Computed values

Tricarbonyl(2,3-dimethylbutadiene)ruthenium adsorbed on hydroxyl-covered (1̄11) face of monoclinic-phase HfO₂ with 2.3 singly coordinated and 2.3 bridging OH species per nm² (1.31 nm² surface unit cell) was studied in ωB97M-V//r2SCAN+rVV10 (remark: not checked against measurements), where its energy change on adsorption of the intact molecule (negative if bound) equals -1.11 eV.

The reaction Ru(EtCp)2 → C14H17Ru* + H* (by C-H scission, on the surface's metal atoms; Ru(EtCp)2 = bis(ethylcyclopentadienyl)ruthenium) on W(110), with half a layer of O in threefold hollows (2×1) (1.13 nm² cell) was studied in r2SCAN+rVV10, where its d_TS(C–H) of the bond cleaved in the reaction equals 1.47 angstrom, its TS imaginary frequency (lower bound) equals 1094 cm^-1 and its ΔE_ZPE of the transition state with respect to the isolated reactants equals -0.16 eV.

The reaction PC4H10O3* → C4H8 + PH2O3* at a full inhibitor layer of butylphosphonic acid (bound by BuPO3H2 → PC4H10O3* + ½ H2; 5.6 per nm²) on bare TiN(100) (1.78 nm² cell) was studied in rev-vdW-DF2//r2SCAN+rVV10 (remark: r2SCAN+rVV10 missed its lab check on layers' densities and losses; other bonds change too; the saddle may be that of another motion), where its activation energy barrier equals 4.24 eV.

Within rev-vdW-DF2//r2SCAN+rVV10, the reaction C10H23OSi* + H* → C10H24OSi at a full inhibitor layer of (dimethylamino)dimethyl(octyl)silane (bound by SiMe2(nOct)(NMe2) + H* → SiC10H23* + C2H7N; 2.8 per nm²) on amorphous SiO₂ with 4.1×10¹⁴ OH/cm² (1.45 nm² surface unit cell) (remark: r2SCAN+rVV10 missed its lab check on layers' densities and losses; a higher saddle may lie on the way; an unconfirmed saddle; one patch of a glass that a learned potential made; the slab has a lower form) is found to have an activation energy barrier of 1.67 eV.